Calculated properties

Compound  Symmetry  Functional  ρλ figure of merit along the worst transport axis [×10⁻¹⁶ Ω m²]
SrNiPN  P4/nmm  r²SCAN  69.3